Calculated properties

crystal & space group & system & functional & remark & result \\
\hline
bare monoclinic HfO2(001) & - & surface Hf atom (bonded to 6 O; 0.8 Å below the adsorbate-free surface's top heavy atom) beside intact adsorbed H2O2, coverage 0.95 per nm² & PBEsol ΔSCF on r²SCAN+rVV10 geometries & its lab check passed, but had no case like this; the surface is metastable, as it has a lower form; at best metastable, as a reacted form is lower; a bond of the surface opens; less sure for a transition metal in a compound & Hf 4f7/2 binding energy shift relative to the substrate peak -0.06 eV \\
CHOH(ads) on Ru(10$\bar{1}$5) at a preadsorbed p-cymene coverage of 0.6 nm⁻² & - & 1.69 nm² cell, cymene: p-cymene & rev-vdW-DF2 & this method missed its lab check on clean surfaces; the search may have missed a lower arrangement of the layer; the clean surface's cell may differ in width & E$_{ads}$ − E$_{ads}$(clean surface), positive if weaker -0.03 eV \\
amorphous Ga2O3 & - & O atom (bonded to 3 Ga; 3.29 Å from the defect) at an O vacancy (charge +2; the missing O was bonded to 3 Ga; nearest metals Ga at 1.6 Å, Ga at 2.1 Å, Ga at 2.2 Å, Ga at 3.1 Å and Ga at 3.3 Å) & r2SCAN & such values missed their lab check; a learned potential made the glass; includes a lasting rearrangement of the glass & ¹⁷O NMR quadrupolar coupling parameter C_Q 3.62 MHz; asymmetry parameter of the nuclear quadrupole interaction 0.75 \\
ZrO$_{2}$ (polar orthorhombic Pca2₁) doped with Be on 3.12% of the cation sublattice and charge-balanced by vacancies on 1.56% of O sites & - & clamped to the polar phase's (001) plane at +2% biaxial strain, in its own lowest orientation, one quasi-random Zr31BeO63 cell & r2SCAN & not checked against measurements & ΔE relative to the polar Pca2_1 film -3.1 meV per formula unit \\
(001) surface of anatase TiO$_{2}$, initially bare, after O→S exchange of 5.5 per square nanometre & - & reaction O(surface) + H2S(g) → S(surface) + H2O(g), 1.28 nm² cell & HSE06//r²SCAN+rVV10 & not checked against measurements; the starting surface has a lower form & average reaction energy from 3.1 per nm² to this coverage 0.09 eV \\
ZnInGaO$_{4}$ & R3m & P-for-O substitution, on the 3a site with 3 Ga neighbours at a mean 1.91 Å, in the growth that favours it most, with chemical potentials relative to the elements of -1.35 eV for P and -3.07 eV for O & r²SCAN with HSE06 band edges & an unsure finite-size correction; not checked against measurements & formation energy at the VBM for charge state +7 -8.91 eV \\
SiH3(NMe2) adsorbed on bare Ag(111) & - & coverage 0.87 per nm², intact & rev-vdW-DF2 & the same calculation in r2SCAN+rVV10 missed its lab check & adsorption energy (negative if bound) -0.62 eV \\
the reaction Rh(CH2CHCH2)(CO)2* → Rh(CH2CHCH2)(CO)* + CO* on Si-terminated MnP-type RhSi(011) (axes b < a < c) precovered with 3.8 N(CH3)2 per nm² & - & 1.58 nm² cell & rev-vdW-DF2 & - & r(Rh···C) of the scissile bond in the transition structure 3.44 angstrom; magnitude of the TS imaginary frequency with the slab atoms held fixed 142 1/cm; net Bader charge on the adsorbate in the activated complex -1.48 e; zero-point energy contribution to the forward activation barrier -0.05 eV \\
bare bixbyite In2O3(111) & - & band of the antisymmetric Mo-O stretch of O bonded to In and Mo (2 modes per cell) at the reacting site after the step MoO2Cl2 → MoO2Cl* + Cl*, 1.8 nm² cell & r²SCAN+rVV10 & other bonds also changed, which the equation doesn't show; the product may have lower forms & mean length of the bonds involved in the stretch 1.739 angstrom \\
unsupported (100) nanosheet comprising 8 cationic layers of t-Hf$_{0.5}$Zr$_{0.5}$O$_{2}$ (P42/nmc) & - & indexed on a 3.6 × 3.6 × 5.2 Å cell, Hf and Zr in alternate planes, with 1 HF taken up on each face per 37 Å² cell & one-shot HSE06 on r²SCAN+rVV10 orbitals and geometries & not checked against measurements & E(parent bulk) − E(monoclinic P21/c bulk) 125.5 meV per cation \\
amorphous In-Ga-Zn-O (In:Ga:Zn = 2:1:3) & - & Zn atom (neighbours O at 1.94, 1.98 and 2.01 Å; H at 1.67 Å; nearest metal Zn at 2.79 Å; 1.67 Å from the defect) at an O vacancy holding one H (charge +1; as H on metal; the missing O was bonded to 1 In and 2 Zn; nearest metals Zn at 1.8 Å, In at 2.0 Å, Zn at 2.6 Å, Zn at 3.4 Å and Zn at 3.4 Å) & LAK ΔSCF on r²SCAN geometries & not checked against measurements; a learned potential made the glass; without the cell's charged background, about 0.2 eV higher per unit of positive charge & Zn 2p core-level binding energy shift relative to the Zn average in the defect-free film 0.48 eV \\
zinc-blende InP & F$\bar{4}$3m & defect pair of a Si-for-In substitution and P on the In site, charge +2, spin 1/2, about Cs symmetry, nucleus: P with 1 P at 2.25 Å and 3 In at 2.63 to 2.66 Å, 4.29 Å from the atom with the most spin & r²SCAN on HSE06 geometries & - & net unpaired spin inside the atomic Voronoi polyhedron 0.076 electrons \\